Calculated properties

heazlewoodite-type Ni3Se2 by PBEsol+DMFT -> largest lasting moment of a d shell in the paramagnet 0.093 μB, largest instantaneous moment of a d shell 1.021 μB, mass enhancement of the quasiparticles 1.552
Hf3TiSe8 in P-3m1, neutral Se vacancy (site 3 of 4), 36-atom cell, from the pure elements by rVV10 -> formation energy 1.81 eV